Computed values

compound; symmetry; case; theory; remark; substitutional energy [eV]
tetragonal Ru4Sc3V; P4/mmm; Ta on the Sc site (14-fold site), 1/12 substitution; PET-OMAD-S (machine-learned potential); -; -0.35
trigonal Al2C2HfZr3; P3m1; Ge on the C site (next to 6 Zr), 1/8 substitution; SevenNet-l3i5 (machine-learned potential); -; 2.16
tetragonal B2GaIr5Mg2; P4/mbm; Zn on the Ga site, 1/4 substitution; rev-vdW-DF2; doubtful: it includes the strain energy of another functional's geometry; 0.61
ZrSiC2; P3m1; Nb substituting for Zr, 1 in 9; r²SCAN-L; doubtful; 0.70